Computed values

In$_{7}$AlP$_{8}$ (#216); r2SCAN+rVV10; volume 24.8 Å³/atom